Computed values

According to r²SCAN+U, barium vanadium oxide (BaV₄O₈) (C2/m, No. 12) has a nearest neighbours (V–O) of 1.80 Å and a nearest neighbours (Ba–O) of 2.70 Å.
At the r2SCAN level, nickel gallium chromium sulfide (NiGaCr₄S₈) (F4̄3m, No. 216) shows a nearest neighbours (Ni–S) of 2.23 Å, a nearest neighbours (Ga–S) of 2.30 Å and a nearest neighbours (Cr–S) of 2.37 Å.